formula & space group & functional & electronic DOS in a window of about ±0.2 eV centered on the Fermi energy [states/eV per atom] \\
\hline
Pt2Cu & Cmcm & PBEsol & 0.970 \\